RbSrNpCl$_6$ (rubidium strontium neptunium chloride) (space group P-31c) was studied in r²SCAN+U, where its magnitude of C$_Q$(Sr) equals 18.1 MHz, its highest-frequency Sr NQR line equals 3.02 MHz, its principal EFG component V$_{zz}$ at the Cl site equals -2.65 ×10²¹ V/m², its asymmetry parameter η of the Cl EFG tensor equals 0.91, its magnitude of C$_Q$(Cl) equals 5.23 MHz and its highest-frequency Cl NQR line equals 2.96 MHz. the Y-Fe-Sn compound YFeSn$_2$ (space group P-1) was studied in DFT-r2SCAN, where its occupation n_4d per Y atom equals 2.1, its centroid of the occupied Y 4d PDOS (E$_F$ = 0) equals -2.20 eV, its occupation n_3d per Fe atom equals 6.8, its centroid of the occupied Fe 3d PDOS (E$_F$ = 0) equals -2.34 eV, its occupation n_5s per Sn atom equals 1.4 and its centroid of the occupied Sn 5s PDOS (E$_F$ = 0) equals -7.69 eV. GaSiF$_5$ (space group Immm) was studied in DFT-r2SCAN, where its Bader partial charge averaged over Ga sites equals 0.96 e, its Bader partial charge averaged over Si sites equals 3.42 e and its Bader partial charge averaged over F sites equals -0.88 e. Within DFT-r2SCAN, CoInTaS$_3$ (cobalt indium tantalum sulfide) (space group P2$_1$/m) is found to have a net magnetic moment μ of 0.20 μ_B/atom. ordered Mg$_2$Sn$_{0.75}$Ge$_{0.25}$ (space group Pm-3m) was studied in DFT-r2SCAN, where its Mg–Ge nearest-neighbor distance equals 2.83 Å and its Mg–Sn nearest-neighbor distance equals 2.91 Å. KBiZn$_2$Cl$_8$ (potassium bismuth zinc chloride) (space group R-3) was studied in r²SCAN+rVV10 shifted to the HSE06 gap, where its absorption threshold for vertical transitions at α = 1 μm⁻¹ equals 4.66 eV, its theoretical onset–gap separation (E$_{onset}$ − E$_{gap}$) equals 0.17 eV, its absorption threshold for vertical transitions at α = 10 μm⁻¹ equals 4.93 eV, its direct contribution to the absorption coefficient at 589 nm equals 0.00 per μm and its theoretical maximum power conversion efficiency of a 0.5 μm thick solar cell from direct absorption equals 0.0 %. Within DFT-r2SCAN, Ca$_2$CuGe$_6$ (calcium copper germanide) (space group Amm2) is found to have a principal EFG component V$_{zz}$ at the Cu site of -3.16 ×10²¹ V/m², an asymmetry parameter η of the Cu EFG tensor of 0.09, a magnitude of C$_Q$(Cu) of 16.8 MHz and a highest-frequency Cu NQR line of 8.40 MHz. Within r²SCAN+U, BiMnCrO6 (space group P42nm) is found to have an energy above the hull (EAH) of 101 meV/atom, a ρ$_{calc}$ of 6.97 g cm⁻³ and a DFT+SOC formation energy of -1.591 eV/atom.